GaN, Fe-Mg pair (Fe_Ga–Mg_Ga), charge -1, spin 5/2, about Cs symmetry, nucleus: Ga with 4 N at 1.94 to 1.95 Å, 3.18 Å from the atom with the most spin | PBEsol on HSE06 geometries | quadrupole coupling eQVzz/h of ⁶⁹Ga -1.43 MHz | net spin on the atom (in its Voronoi cell) 0.013 electrons